PBEsol on HSE06 geometries predicts that a vacant O site (VO) in α-Al2O3 (charge +1, spin 1/2, about C2 symmetry, nucleus: Al with 5 O at 1.79 to 1.96 Å, 2.94 Å from the atom with the most spin, mean of 2 alike) has a quadrupole coupling constant CQ(²⁷Al) of 4.97 MHz and a spin-up minus spin-down electron count in the atom's Voronoi cell of 0.107 electrons. PBEsol on HSE06 geometries predicts that the N self-interstitial (N_i) in 2H-AlN (charge 0, spin 1/2, about Cs symmetry, nucleus: Al with 4 N at 1.83 to 1.88 Å, 1.83 Å from the atom with the most spin) has a quadrupole coupling constant CQ(²⁷Al) of 8.68 MHz and a spin-up minus spin-down electron count in the atom's Voronoi cell of -0.001 electrons.